DFT results

Within DFT-r2SCAN, tetragonal NbMnGa (space group I4mm) (remark: doubtful: it relaxed to a cell whose proportions differ from the given one's by over 8%) is found to have a density of states within about 0.2 eV of the Fermi level of 0.604 states/eV per atom, a mean Fermi velocity of 2.626 10⁵ m/s, a spin polarisation near the Fermi level of -4.47 % and a largest spin moment on one atom of 2.966 μB.

orthorhombic HfTi₂Ga₄ (space group Immm) (pressure: 4 GPa) was studied in DFT-PBEsol, where its density of states within about 0.2 eV of the Fermi level equals 0.440 states/eV per atom.

Within r2SCAN+rVV10, orthorhombic TaRu (space group Cmcm) is found to have a density of states within about 0.2 eV of the Fermi level of 0.601 states/eV per atom and a mean Fermi velocity of 4.254 10⁵ m/s.

rhombohedral ordered Al₀.₅In₀.₅S (space group R-3m) was studied in SCAN+rVV10, where its density of states within about 0.2 eV of the Fermi level equals 0.065 states/eV per atom.